DFT results

Within r2SCAN, from the elastic constants, In2Se2S [P6_1] is found to have a longitudinal sound speed of a polycrystal of 2.99 km/s, a shear sound speed of a polycrystal of 1.66 km/s and a Debye temperature from the elastic constants of 180 K.

Y2RhSi [Amm2] was studied in r²SCAN, where its phonon-limited resistivity at 300 K along the best direction in r2SCAN equals 56.24 μΩ cm, its ratio of the highest to the lowest resistivity by direction in r2SCAN equals 2.75, its phonon-limited resistivity at 77 K by Ziman's formula in r2SCAN equals 14.45 μΩ cm, its rise of the phonon-limited resistivity with temperature at 300 K in r2SCAN equals 0.352 % per K, its Drude lifetime of the electrons at 300 K in r2SCAN equals 7.7 fs and its plasma energy in r2SCAN equals 2.91 eV.